(10-14)-oriented AcRbS₂ surface [R-3m, no. 166] by r2SCAN+rVV10 → ionization energy 4.7 eV
WHf₃Sc₄N₈ [R-3m, no. 166] by DFT (PBEsol) → density 9.56 g/cm³, energy above competing phases 47 meV/atom, states at Fermi level 0.27 per eV per atom
PrPd2Ga2 [P4/nmm] by DFT (r2SCAN) → density 8.52 g/cm³, energy above competing phases -11 meV/atom, states at Fermi level 0.61 per eV per atom
AuIn2AlAs2Te2 [P-4m2], (001) surface by r2SCAN+rVV10 → ionization energy 5.7 eV
CoNi2 [R-3m] by DFT (r2SCAN) → formation energy 0.0 eV per atom
Ti₆Mg₂C₇ [Fm-3m, no. 225] by DFT (r2SCAN) → shear modulus 105 GPa, Young's modulus 267 GPa
Os₂Ti₄O [Fd-3m, no. 227] by DFT (r2SCAN) → density 10.00 g/cm³, energy above competing phases 137 meV/atom, cohesive energy 6.58 eV/atom, states at Fermi level 0.58 per eV per atom
In3GaTe4 [I-42m] by r2SCAN+rVV10 → volume 31 Å³ per atom
Gd2Ge2O7 [Fd-3m] by hybrid DFT (HSE06) → calculated least direct gap 5.01 eV
Al₂BeGeN₄ [I-4, no. 82] by DFT (r2SCAN) → density 4.03 g/cm³, energy above competing phases 32 meV/atom, cohesive energy 5.41 eV/atom
ordered Ge₀.₇₅Si₀.₂₅O₂ [P3₂21, no. 154] by DFT (r2SCAN) → density 3.88 g/cm³, energy above competing phases 51 meV/atom, cohesive energy 5.32 eV/atom
Ni₁₂Ta₃Ti [P4/mmm, no. 123] by DFT (r2SCAN) → mean energy of a set of vacancies 1.83 eV